First-principles data

compound  space group  method  result
GaZnNO  Pca21  PET-OMat-S (machine-learned potential)  atomic volume 12.1 Å^3/atom
SnHgSeTe  Amm2  r2SCAN+rVV10  formation enthalpy -0.15 eV per atom